{"formula": "Y4Nb2Ir8GaSi5", "sg": "C2", "case": "close pair", "xc": "PBEsol", "density of states within about 0.4 eV of the Fermi level [states/eV per atom]": 0.557, "interaction energy of the pair (negative for attraction) [eV]": 0.083}
{"formula": "CaYAu₂Ga₄", "sg": "#38", "case": "substitutional Ti impurity at the Ca site, 1 in 4", "xc": "r2SCAN", "density of states within about 0.4 eV of the Fermi level [states/eV per atom]": 0.329}
{"formula": "Y₃Pt₄Ge₄", "sg": "#12", "case": "neutral Pt-site vacancy, 33-atom cell", "xc": "r2SCAN", "density of states within about 0.4 eV of the Fermi level [states/eV per atom]": 0.392}
{"formula": "Zr₆CuBi₂", "sg": "#157", "case": "substitutional Sb impurity at the Bi site, 1 in 6", "xc": "HSE06", "density of states within about 0.4 eV of the Fermi level [states/eV per atom]": 0.587}
{"formula": "Hf₃Te₂", "sg": "#139", "case": "substitutional S impurity at the Te site, 10% S", "xc": "rVV10", "density of states within about 0.4 eV of the Fermi level [states/eV per atom]": 0.616}
{"formula": "Ba₃Pd₂Ag₇", "sg": "#166", "xc": "r²SCAN+D3(BJ)-ATM", "density of states within about 0.4 eV of the Fermi level [states/eV per atom]": 0.440}
{"formula": "Ga₃AlN₂As₂", "sg": "#156", "xc": "PBEsol+D3(BJ)", "density of states within about 0.4 eV of the Fermi level [states/eV per atom]": 0.128}
{"formula": "MgAg₂Ga₅", "sg": "#55", "xc": "r2SCAN", "density of states within about 0.4 eV of the Fermi level [states/eV per atom]": 0.310}
{"formula": "Sn₇Ge₆Si₃", "sg": "#156", "case": "neutral Sn on the Ge site (site 5 of 6), 48-atom cell", "xc": "PBEsol", "density of states within about 0.4 eV of the Fermi level [states/eV per atom]": 0.174}
{"formula": "MgCdGa₇", "sg": "#44", "xc": "PBEsol", "density of states within about 0.4 eV of the Fermi level [states/eV per atom]": 0.366, "highest zone-centre vibration of the computed cell [cm⁻¹]": 213.2, "energy of mixing from MgCd8 and MgGa8 in the I4/mmm structure [meV/atom]": 10.94}
{"formula": "Ti₂SiMoC₄", "sg": "#156", "xc": "LAK", "density of states within about 0.4 eV of the Fermi level [states/eV per atom]": 0.270}
{"formula": "Li₂WF₆", "sg": "#162", "case": "neutral O in an interstitial position, 27-atom cell", "xc": "SCAN+rVV10", "density of states within about 0.4 eV of the Fermi level [states/eV per atom]": 0.557}